Meep, on r2SCAN+D4 run on rhombohedral GeSe, gap: own, wavelength: 248, period: 100, width: 30, height: 150 finished: extinction ratio of the wire grid at 248 nm = 25.4 dB, WGP transmission T (λ = 248 nm) = 51 %
Meep, on r2SCAN+U with the gap of HSE06 run on CaFe3Si4O12 (No. 5) finished: extinction ratio of the wire grid at 248 nm = 0.3 dB, WGP transmission T (λ = 248 nm) = 98 %
Meep, on r2SCAN run on AlTa3N4 (No. 221) finished: extinction ratio of the wire grid at 248 nm = 15.7 dB, WGP transmission T (λ = 248 nm) = 54 %
Meep, on r2SCAN run on RuSbO4 (No. 109), gap: own, wavelength: 248, period: 100, width: 30, height: 150 finished: extinction ratio of the wire grid at 248 nm = 14.4 dB, WGP transmission T (λ = 248 nm) = 60 %
Meep, on r2SCAN with the gap of HSE06 run on Cs2GeTe3O12 (No. 166) finished: extinction ratio of the wire grid at 248 nm = 4.6 dB, WGP transmission T (λ = 248 nm) = 80 %
Meep, on r2SCAN run on GdCdGa (P-62m) finished: extinction ratio of the wire grid at 248 nm = 22.6 dB, WGP transmission T (λ = 248 nm) = 46 %
Meep, on r2SCAN run on Fe3Al (Fm-3m) finished: extinction ratio of the wire grid at 248 nm = 20.4 dB, WGP transmission T (λ = 248 nm) = 43 %
Meep, on r2SCAN run on ScTiO (No. 129) finished: extinction ratio of the wire grid at 248 nm = 19.9 dB, WGP transmission T (λ = 248 nm) = 43 %
Meep, on r2SCAN run on ScFeCo2 (No. 166) finished: extinction ratio of the wire grid at 248 nm = 23.6 dB, WGP transmission T (λ = 248 nm) = 47 %
Meep, on r2SCAN run on Mg4ZrPd15 (P4/mmm) finished: extinction ratio of the wire grid at 248 nm = 20.2 dB, WGP transmission T (λ = 248 nm) = 45 %
Meep, on r2SCAN with the gap of HSE06 run on Pb2TeSe (No. 166) finished: extinction ratio of the wire grid at 248 nm = 15.1 dB, WGP transmission T (λ = 248 nm) = 45 %
Meep, on r2SCAN run on LaTl2In (No. 123) finished: extinction ratio of the wire grid at 248 nm = 20.8 dB, WGP transmission T (λ = 248 nm) = 48 %
Meep, on PBEsol run on TiCu (No. 129), gap: HSE06, wavelength: 248, period: 100, width: 30, height: 150 finished: extinction ratio of the wire grid at 248 nm = 20.8 dB, WGP transmission T (λ = 248 nm) = 48 %
Meep, on r2SCAN with the gap of HSE06 run on 6H-SrMnO3 finished: extinction ratio of the wire grid at 248 nm = 32.0 dB, WGP transmission T (λ = 248 nm) = 44 %
Meep, on r2SCAN+U with the gap of HSE06 run on Ba3Fe2TeO9 (No. 186) finished: extinction ratio of the wire grid at 248 nm = 17.3 dB, WGP transmission T (λ = 248 nm) = 57 %
Meep, on r2SCAN+U with the gap of VASP's G0W0 from r2SCAN run on NiTeO3 (Pnma), gap: G0W0, wavelength: 248, period: 100, width: 30, height: 150 finished: extinction ratio of the wire grid at 248 nm = 9.2 dB, WGP transmission T (λ = 248 nm) = 70 %
Meep, on r2SCAN run on Gd2CoSn6 (No. 65) finished: extinction ratio of the wire grid at 248 nm = 25.9 dB, WGP transmission T (λ = 248 nm) = 50 %
Meep, on r2SCAN+U with the gap of HSE06 run on Cu2FeO2(BO3) (No. 14) finished: extinction ratio of the wire grid at 248 nm = 16.6 dB, WGP transmission T (λ = 248 nm) = 57 %
Meep, on r2SCAN+U with the gap of HSE06 run on BaFe2O4 (No. 36) finished: extinction ratio of the wire grid at 248 nm = 17.6 dB, WGP transmission T (λ = 248 nm) = 54 %
Meep, on r2SCAN run on Sc3ZrO (Cm) finished: extinction ratio of the wire grid at 248 nm = 20.6 dB, WGP transmission T (λ = 248 nm) = 43 %
Meep, on r2SCAN run on Hf3AlN (No. 63) finished: extinction ratio of the wire grid at 248 nm = 27.2 dB, WGP transmission T (λ = 248 nm) = 44 %
Meep, on r2SCAN run on NaHg12 (No. 204) finished: extinction ratio of the wire grid at 248 nm = 10.5 dB, WGP transmission T (λ = 248 nm) = 39 %
an index that was given by hand run on CuMgInTe3 (No. 20), gap: HSE06, wavelength: 248, period: 100, width: 30, height: 225 (remark: with an index that was given by hand) finished: extinction ratio of the wire grid at 248 nm = 61.0 dB, WGP transmission T (λ = 248 nm) = 26 %, real part of the film's complex refractive index at 248 nm = 2.83, Im(ñ) of the film at 248 nm = 1.41
Meep, on r2SCAN with the gap of HSE06 run on Ca2Sn3O8 (No. 12) finished: extinction ratio of the wire grid at 248 nm = 1.9 dB, WGP transmission T (λ = 248 nm) = 92 %